compound; space group; case; theory; result
MoReS4; #187; -; r2SCAN meta-GGA; density of states within about 0.2 eV of the Fermi level 0.633 states/eV per atom
W2Re2Se7Te; Pm; +1.5% uniaxial strain along [100]; PBE+D3(BJ); "lattice constant a 5.902 Å; lattice constant b 3.229 Å; lattice constant c 12.92 Å; density 9.578 g/cm³; mean distance to the nearest neighbour 2.537 Å; shortest distance from Se to its first shell of neighbours 2.477 Å"
Ge7Sn; P3m1; +2% biaxial strain in the (0001) plane; DFT (PBEsol); "lattice constant a 4.169 Å; lattice constant c 13.34 Å; density 5.187 g/cm³; mean distance to the nearest neighbour 2.500 Å; shortest distance from Ge to its first shell of neighbours 2.465 Å; longest distance from Ge to its first shell of neighbours 2.638 Å"
CrNbO4; #65; ferromagnetic (010) planes stacked antiferromagnetically; r2SCAN meta-GGA; net magnetic moment 0.00 μB/atom